Simulation summary

- BaPtGa (space group P-6m2): GGA-PBEsol product of resistivity and electron mean free path, averaged over directions 15.15 10⁻¹⁶ Ω m², basal-plane ρλ 14.23 10⁻¹⁶ Ω m², ρλ along the c-axis 17.38 10⁻¹⁶ Ω m², ν_VRH 0.409, speed of sound (longitudinal, polycrystalline) 2.986 km/s, aggregate shear-wave velocity V_S 1.169 km/s
- LaRuAs₂ (space group R3̄m): r²SCAN product of resistivity and electron mean free path, averaged over directions 14.81 10⁻¹⁶ Ω m², basal-plane ρλ 13.88 10⁻¹⁶ Ω m², ρλ along the c-axis 17.10 10⁻¹⁶ Ω m², ν_VRH 0.346, speed of sound (longitudinal, polycrystalline) 4.527 km/s, aggregate shear-wave velocity V_S 2.194 km/s
- Rh2CuAl (space group P4/mmm): GGA-PBEsol product of resistivity and electron mean free path, averaged over directions 7.855 10⁻¹⁶ Ω m², basal-plane ρλ 8.292 10⁻¹⁶ Ω m², ρλ along the c-axis 7.104 10⁻¹⁶ Ω m², ν_VRH 0.321, speed of sound (longitudinal, polycrystalline) 5.913 km/s, aggregate shear-wave velocity V_S 3.038 km/s
- LaCo₂Si₂ (space group I4/mmm), on the lattice of LaOs2Si2: GGA-PBEsol product of resistivity and electron mean free path, averaged over directions 12.39 10⁻¹⁶ Ω m², basal-plane ρλ 13.57 10⁻¹⁶ Ω m², ρλ along the c-axis 10.57 10⁻¹⁶ Ω m²
- Ru₃Ni (space group P6̄m2): GGA-PBEsol product of resistivity and electron mean free path, averaged over directions 6.035 10⁻¹⁶ Ω m², basal-plane ρλ 5.334 10⁻¹⁶ Ω m², ρλ along the c-axis 8.184 10⁻¹⁶ Ω m², ν_VRH 0.276, speed of sound (longitudinal, polycrystalline) 6.659 km/s, aggregate shear-wave velocity V_S 3.705 km/s
- Zr₂SnN (space group R3m): GGA-PBEsol product of resistivity and electron mean free path, averaged over directions 12.85 10⁻¹⁶ Ω m², basal-plane ρλ 10.21 10⁻¹⁶ Ω m², ν_VRH 0.281, speed of sound (longitudinal, polycrystalline) 5.750 km/s, aggregate shear-wave velocity V_S 3.172 km/s, Debye temperature from elastic wave velocities 410.4 K
- RuAg (space group P3m1): GGA-PBEsol product of resistivity and electron mean free path, averaged over directions 8.140 10⁻¹⁶ Ω m², basal-plane ρλ 6.321 10⁻¹⁶ Ω m², ρλ along the c-axis 19.17 10⁻¹⁶ Ω m²
- YNiSi (space group P6̄m2), on the lattice of YAuSi: r²SCAN (remark: doubtful: it relaxed to a cell whose proportions differ from the given one's by over 8%) product of resistivity and electron mean free path, averaged over directions 10.64 10⁻¹⁶ Ω m², basal-plane ρλ 12.39 10⁻¹⁶ Ω m², ρλ along the c-axis 8.299 10⁻¹⁶ Ω m²
- MgPt₂In (space group P4/mmm): GGA-PBEsol product of resistivity and electron mean free path, averaged over directions 11.95 10⁻¹⁶ Ω m², basal-plane ρλ 17.28 10⁻¹⁶ Ω m², ρλ along the c-axis 7.386 10⁻¹⁶ Ω m², ν_VRH 0.326, speed of sound (longitudinal, polycrystalline) 4.218 km/s, aggregate shear-wave velocity V_S 2.145 km/s
- Y2ZrZn (space group P4mm): GGA-PBEsol product of resistivity and electron mean free path, averaged over directions 12.94 10⁻¹⁶ Ω m², basal-plane ρλ 11.41 10⁻¹⁶ Ω m², ρλ along the c-axis 17.66 10⁻¹⁶ Ω m², ν_VRH 0.281, speed of sound (longitudinal, polycrystalline) 4.154 km/s, aggregate shear-wave velocity V_S 2.293 km/s
- MoRh₂Cu (space group I4/mmm): GGA-PBEsol product of resistivity and electron mean free path, averaged over directions 9.317 10⁻¹⁶ Ω m², basal-plane ρλ 10.33 10⁻¹⁶ Ω m², ρλ along the c-axis 7.786 10⁻¹⁶ Ω m², ν_VRH 0.320, speed of sound (longitudinal, polycrystalline) 6.082 km/s, aggregate shear-wave velocity V_S 3.127 km/s
- Hf2WSb (space group P4/mmm): GGA-PBEsol product of resistivity and electron mean free path, averaged over directions 11.19 10⁻¹⁶ Ω m², basal-plane ρλ 14.00 10⁻¹⁶ Ω m², ρλ along the c-axis 7.989 10⁻¹⁶ Ω m², ν_VRH 0.315, speed of sound (longitudinal, polycrystalline) 4.107 km/s, aggregate shear-wave velocity V_S 2.133 km/s